Computed values

oxygen jump along Si(II)–O–Si(IV) at the interface between Si(001) and SiO2 at a strain of +7.5% (model B, across 33, Si–O–Si bond angle 174°)
functional: PET-MAD (a learned potential)
ΔE of the hop: 0.000 eV
energy barrier for the hop: 0 eV

Si hopping along NH(for O)-Si⁴⁺-O at a Si(001)/SiO2 interface, model A (around 28: Si-O-Si 148° and 148°)
functional: HSE06
ΔE of the hop: -0.563 eV
energy barrier for the hop: 0.724 eV

P hopping along O-Ge(for Si⁴⁺)-O at a Si(001)/SiO2 interface, model A (around 32: Si-O-Si 167° and 165°)
functional: HSE06 (CP2K, on a learned potential's structure, spin orbit: False)
ΔE of the hop: -0.260 eV
energy barrier for the hop: 0.457 eV

Se migration along the Si⁰-Si¹⁺-PH path with PH replacing O at the Si(111)/SiO2 interface (model E, entry 21, Si-Si bond length 2.38 Å, Si-O-Si bond angle 127°)
functional: r2SCAN (VASP, relaxed)
ΔE of the hop: 0.442 eV
energy barrier for the hop: 2.11 eV

sulfur diffusion via O-Si⁴⁺-O around site 128 (Si-O-Si bond angles of 166° and 131°) in amorphous SiO2 in the presence of an O vacancy
functional: HSE06 (VASP, on relaxed structures)
ΔE of the hop: -0.275 eV
energy barrier for the hop: 2.11 eV

Ge migration along Si²⁺–O–Si⁴⁺ at a rough Si(001)/SiO2 interface (across 26, Si–O–Si bond angle 159°)
functional: PET-MAD (a learned potential)
ΔE of the hop: 0.417 eV
energy barrier for the hop: 0.772 eV

Si⁰ → Si²⁺ → O hop of N in Si(001)/SiO2 interface model B (entry 35, d_Si-Si = 2.42 Å, θ_Si-O-Si = 145°, strain ε = -1.2%)
functional: HSE06
ΔE of the hop: 4.23 eV
energy barrier for the hop: 4.56 eV

Be migration along O-Si⁴⁺-O at the Si(110)/SiO2 interface (model H, around site 10, Si-O-Si angles 122° and 120°)
functional: PET-MAD (a learned potential)
ΔE of the hop: -0.188 eV
energy barrier for the hop: 0.973 eV

B migration along Si³⁺–O–Ge (Ge substituting for Si⁴⁺) at a rough Si(001)/SiO2 interface under +0.4% strain (crossing 28, Si–O–Si angle 163°)
functional: PET-MAD (a learned potential)
ΔE of the hop: -0.846 eV
energy barrier for the hop: 1.38 eV

nitrogen migration along the C-O-Si⁴⁺ bridge with carbon in place of one Si⁴⁺ in model A of amorphous SiO2 (across 24: Si-O-Si angle of 137°)
functional: PET-MAD (a learned potential)
ΔE of the hop: 0.698 eV
energy barrier for the hop: 0.903 eV

Li migration in the +1 charge state along O-Si⁴⁺-O at the Si(001)/SiO2 interface under +1.0% strain (model B, around site 30, Si-O-Si angles 153° and 157°)
functional: PET-MAD (a learned potential)
ΔE of the hop: -0.246 eV
energy barrier for the hop: 0.349 eV

B hopping along Si²⁺-N(for O)-Si⁴⁺ at a Si(001)/SiO2 interface, model B (across 20: Si-O-Si 149°)
functional: PET-MAD (a learned potential)
ΔE of the hop: 0.722 eV
energy barrier for the hop: 1.38 eV

P hopping along Si⁰-Si²⁺-CH2(for O) at a Si(111)/SiO2 interface, model A (entry 60: Si-Si 2.39 Å, Si-O-Si 147°) at -3.1% strain
functional: PET-MAD (a learned potential)
ΔE of the hop: 0.953 eV
energy barrier for the hop: 1.10 eV

C diffusion via CH2–Si⁴⁺–CH2 (CH2 on O sites) around site 31 in Si(110)/SiO2 interface model D (∠Si–O–Si = 158° and 132°) at a strain of -1.5%
functional: PET-MAD (a learned potential)
ΔE of the hop: -3.70 eV
energy barrier for the hop: 1.19 eV

atom of aluminum moving along Ge–O–Si⁴⁺ at the interface between Si(111) and SiO2 (model A, germanium occupying a Si³⁺ position, crossing bridge 40 with a Si–O–Si bond angle of 159 degrees)
functional: HSE06 (CP2K, on relaxed structures)
ΔE of the hop: 0.990 eV
energy barrier for the hop: 1.46 eV

C hopping along NH(for O)-Si⁴⁺-O at a Si(001)/SiO2 interface, model A (around 25: Si-O-Si 148° and 114°)
functional: HSE06 (VASP, on a learned potential's structure)
ΔE of the hop: 2.05 eV
energy barrier for the hop: 4.55 eV

magnesium migrating across the O–Si(IV)–O unit around site 1 in SiO2 glass (model A, 119° and 138° Si–O–Si bridges)
functional: PET-MAD (a learned potential)
ΔE of the hop: -0.551 eV
energy barrier for the hop: 0.267 eV

silicon atom jump along Si(0)-Si(III)-O at the interface between Si(001) and SiO2 (model A, entry 1, with Si-Si distance 2.39 Å and Si-O-Si angle 118°)
functional: PET-MAD (a learned potential)
ΔE of the hop: 0.779 eV
energy barrier for the hop: 1.15 eV

O–Si(IV)–O jump of carbon around site 100 (∠Si–O–Si = 144° and 140°) in model A of amorphous SiO2 strained by +0.2%
functional: PET-MAD (a learned potential)
ΔE of the hop: -0.215 eV
energy barrier for the hop: 2.44 eV

B migration in the +1 charge state along the Si⁰-Si²⁺-O path at the Si(110)/SiO2 interface (model E, entry 21, Si-Si bond length 2.37 Å, Si-O-Si bond angle 134°)
functional: PET-MAD (a learned potential)
ΔE of the hop: 0.984 eV
energy barrier for the hop: 1.92 eV

S diffusion in amorphous SiO2 via O–Si⁴⁺–NH with NH substituted for O (model A, around 28: ∠Si–O–Si = 126° and 147°)
functional: PET-MAD (a learned potential)
ΔE of the hop: -0.926 eV
energy barrier for the hop: 2.64 eV

Se hopping along Ge(for Si⁰)-Si²⁺-O at a Si(001)/SiO2 interface, model B (entry 21: Si-Si 2.35 Å, Si-O-Si 142°) at -1.5% strain
functional: HSE06
ΔE of the hop: 2.53 eV
energy barrier for the hop: 3.52 eV

Pb hopping along Si⁰-Si²⁺-O at a Si(001)/SiO2 interface, model A (entry 3: Si-Si 2.40 Å, Si-O-Si 126°) at +5.0% strain
functional: PET-MAD (a learned potential)
ΔE of the hop: -1.24 eV
energy barrier for the hop: 0.0903 eV

Na jump along Si(0)-Si(2+)-O in model A of the SiO2/Si(001) interface (entry 11, Si-Si bond length 2.33 Å, Si-O-Si bond angle 138°) at an applied strain of +3.0%
functional: PET-MAD (a learned potential)
ΔE of the hop: -0.535 eV
energy barrier for the hop: 0.241 eV

P hopping along Si³⁺-NH(for O)-Si³⁺ at a Si(111)/SiO2 interface, model A (across 36: Si-O-Si 152°)
functional: PET-MAD (a learned potential)
ΔE of the hop: -0.315 eV
energy barrier for the hop: 1.12 eV

Zn migration along the Si³⁺–O–Si⁴⁺ bridge at the Si(001)/SiO2 interface (model B, across site 1, ∠Si–O–Si = 123°) under +1.4% strain
functional: PET-MAD (a learned potential)
ΔE of the hop: -0.531 eV
energy barrier for the hop: 0.583 eV

O–Si(IV)–O jump of aluminum around site 79 (∠Si–O–Si = 137° and 138°) in model A of amorphous SiO2 strained by +2.0%
functional: r2SCAN (VASP, on a learned potential's structure)
ΔE of the hop: 0.180 eV
energy barrier for the hop: 1.64 eV

O hopping along Si⁰-Sn(for Si²⁺)-CH2(for O) at a Si(001)/SiO2 interface, model A (entry 10: Si-Si 2.37 Å, Si-O-Si 138°)
functional: PET-MAD (a learned potential)
ΔE of the hop: 1.11 eV
energy barrier for the hop: 2.84 eV

P hopping along Si³⁺-O-Si⁴⁺ at a Si(110)/SiO2 interface, model A (across 19: Si-O-Si 143°) at +3.5% strain
functional: PET-MAD (a learned potential)
ΔE of the hop: 0.128 eV
energy barrier for the hop: 0.989 eV

O hopping along Si³⁺-CH2(for O)-Si⁴⁺ in amorphous SiO2 with an oxygen vacancy (across 38: Si-O-Si 148°)
functional: PET-MAD (a learned potential)
ΔE of the hop: 0.337 eV
energy barrier for the hop: 1.62 eV

Ga migration along O-Sc-O (Sc substituting for Si⁴⁺) at the Si(110)/SiO2 interface under +5.0% strain (model C, around site 2, Si-O-Si angles 123° and 140°)
functional: PET-MAD (a learned potential)
ΔE of the hop: 0.234 eV
energy barrier for the hop: 0.264 eV

hydrogen hop along the Si¹⁺–O–Si⁴⁺ bridge in model D of the interface between silicon (110) and SiO2 (crossing path 16, Si–O–Si bond angle of 140°)
functional: HSE06 (CP2K, on a learned potential's structure)
ΔE of the hop: 0.129 eV
energy barrier for the hop: 1.13 eV